Computed values

tetragonal AlGa (P4/mmm), at 2 GPa | PBE | change in volume: -2.859 %
W6AlSi (Pm-3) | PBE | calculated band gap: 0.00 eV
cubic KNbO3 (Pm-3m), -2.25% biaxial strain in the (110) plane | HSE06@PBE | calculated band gap: 3.33 eV
InGa2AlP4 (Pm), -2% uniaxial strain along [001] | PBE | longest distance from Ga to its first shell of neighbours: 2.413 Å | mean transverse strain: 0.476 %